Computed values

Calculations on Al$_{2}$SiO$_{5}$ (space group Cmcm, orthorhombic) with RPBE (remark: doubtful: it includes the strain energy of another functional's geometry) yield a total energy with respect to the P-1 structure of 89.98 meV atom⁻¹.